Simulation summary

compound & system & theory & remark & Ta 4f7/2 binding energy shift relative to the substrate peak [eV] \\
\hline
bare cubic TaN(100), distorted & surface Ta atom (bonded to 5 N, and to N of the adsorbate; 0.6 Å below the adsorbate-free surface's top heavy atom) beside intact adsorbed NMe3, coverage 0.65 per nm² & RPBE ΔSCF on r²SCAN+rVV10 geometries & its lab check passed, but had no case like this; the thin slab distorts; the surface is metastable, as it has a lower form; the slab is probably too thin, so it may be 0.4 eV off & -0.13 \\